DFT results

## (1 0 0)-oriented TcP3 surface in #62, top layer P, then Tc, from the bulk band edges
DFT-HSE06 results
ionization potential (IP): 5.48 eV